Computed values

| formula | case | functional | remark | result |
|---|---|---|---|---|
| clean (110) surface of RuAl | surface Ru atom (bonded to 6 Al and 4 Ru, and to C and O of the adsorbate; 0.1 Å above the adsorbate-free surface's top heavy atom; one of 3 alike) beside intact adsorbed tricarbonyl(2,3-dimethylbutadiene)ruthenium, adsorbed at an areal density of 1.00/nm² | PBEsol ΔSCF on r2SCAN+rVV10 geometries | its lab check passed, but had no case like this; its calibration, in a metal, may not carry over; at best metastable, as a reacted form is lower | BE(Ru 3d5/2) relative to the Fermi edge with single-line experimental calibration 278.94 eV |
| Ru(0001), with a quarter layer of O in hcp hollows (2×2) | surface Ru atom (bonded to H and 9 Ru, and to Al of the adsorbate; 1.2 Å below the adsorbate-free surface's top heavy atom; one of 2 alike) beside reacted AlH3(NMe3) (split into C3H11AlN (on O and Ru) and H (on Ru)), coverage 0.99 per nm² | RPBE ΔSCF on r2SCAN+rVV10 geometries | its lab check passed, but had no case like this; other products may be lower | BE(Ru 3d5/2) relative to the Fermi edge with single-line experimental calibration 279.73 eV; Ru 3d5/2 core-level shift with respect to the substrate line -0.27 eV |
| bare Cu(111) slab | Ru atom (bonded to 7 C) of intact adsorbed tricarbonyl(1,3-cyclohexadiene)ruthenium, adsorbed at an areal density of 1.14/nm² | PBEsol ΔSCF on r2SCAN+rVV10 geometries | its lab check passed, but had no case like this; its calibration, in a metal, may not carry over; at best metastable, as a reacted form is lower; less sure for a transition metal in a compound | BE(Ru 3d5/2) relative to the Fermi edge with single-line experimental calibration 280.92 eV |
| bare Ir(111) slab | Ru atom (in C5H5Ru; bonded to 5 C, and to 3 Ir of the surface) of the adsorbed product of the step RuCp2 → Ru(C5H5)* + C5H5*, adsorbed at an areal density of 0.98/nm² | r2SCAN ΔSCF on r2SCAN+rVV10 geometries | its lab check passed, but had no case like this; its calibration, in a metal, may not carry over; the product may have lower forms; less sure for a transition metal in a compound | BE(Ru 3d5/2) relative to the Fermi edge with single-line experimental calibration 279.72 eV |